First-principles data

CoSn2 (space group I4/mcm), Ir substituting for Co, 1 in 8 / OFR2 (remark: doubtful: it includes the strain energy of another functional's geometry) / energy of substitution: -0.6 eV
InAl3P2As2 (space group R3m), Si substituting for P (next to 1 Al and 3 In), 1 in 8 / r2SCAN+D3(BJ)-ATM (remark: doubtful: the moment doesn't fit the electron count, so bands are partly filled on this k-mesh) / M_tot per cell: 0.556 μB / maximum local spin moment: 0.126 μB
ScRh2CoB (space group P4/mmm), Mn_Rh center, substitution level 1/12 / r²SCAN / unit-cell parameter a: 4.083 Å / unit cell dimension c: 3.897 Å / average of the 2 shortest interatomic distances from the doping site: 1.985 Å / volume change per atom: -0.207 %
Zr4N5, (100)-cut slab, t ≈ 11 Å, outermost N atoms replaced with C / DFT-LDA / DOS within ~0.2 eV of E_F: 0.145 states/eV per atom
Ba3Sr (space group C2/m), (100)-oriented surface, 12.2 Å thin film / HSE (remark: doubtful: it includes the strain energy of another functional's geometry) / E_surf: 0.3 J m⁻²
ZrRuCo2B (space group P4/mmm) / BEEF-vdW / DOS within ~0.4 eV of E_F: 0.474 states/eV per atom / spin polarisation in the vicinity of the Fermi level: -37.04 % / maximum local spin moment: 0.542 μB
TiRuAl2 (space group F-43m), neutral V_Al center (next to 4 Al and 4 Ti), 32-site supercell, all Δμ = 0 relative to the elemental phases / r²SCAN (remark: doubtful) / defect formation enthalpy ΔH_f: 1.4 eV
TaNb3Ni2Si4 (space group Cm) / r²SCAN / polycrystalline transverse sound velocity: 4.121 km/s / Debye temperature derived from elastic moduli: 563.5 K